Calculated properties

harmonic transition-state theory on optB88-vdW//rev-vdW-DF2 gives Ru(10-15): NCCN* → 2 CN* (remark: the same calculation in rev-vdW-DF2 missed its lab check on barriers) a log₁₀ of the forward rate constant kf (s⁻¹) at 200 °C of 11.8, a log₁₀ of the forward rate constant kf (s⁻¹) at 300 °C of 12.1, a log₁₀ of the forward rate constant kf (s⁻¹) at 400 °C of 12.4 and a lg(k_rev/s⁻¹) at 300 °C, site-normalised, unit coverages of -5.5.

harmonic transition-state theory on RPBE//rev-vdW-DF2 gives the surface reaction MoCl_ad → Mo_ad + Cl_ad on Si/Mo(110) (Si precoverage 14.3 atoms nm⁻²) (1.12 nm² cell) (remark: the surface itself rearranges; the barrier may be too high, as the path starts above the reactants' lowest state) a log₁₀ of the forward rate constant kf (s⁻¹) at 200 °C of 5.0, a log₁₀ of the forward rate constant kf (s⁻¹) at 300 °C of 6.2, a log₁₀ of the forward rate constant kf (s⁻¹) at 400 °C of 7.1 and a lg(k_rev/s⁻¹) at 300 °C, site-normalised, unit coverages of 8.7.